PdTaNbS₆ (Cm) was studied in LDA, where its density of states N(E) averaged over approximately E_F ± 0.4 eV equals 0.173 states/eV per atom.
Within MEAM (force field), CoCu₅ (P2/m) is found to have an average volume per atom of 12 Å3/atom.